ZrMnGe2 (P4/nmm), (100) surface, 11.2 Å film / r²SCAN (remark: doubtful) / magnetic moment per atom: 0.84 μB/atom
Fe₃Pt₂Ni₂ intermetallic (P1̄) / PBEsol / magnetic moment per atom: 1.45 μB/atom
NbMoAl₆ intermetallic (C2/m), (010) slab, t_film = 9.7 Å / r²SCAN / magnetic moment per atom: 0.02 μB/atom
monoclinic cobalt metagermanate, (001) slab, t_film = 7.4 Å / HSE06 / magnetic moment per atom: 0.60 μB/atom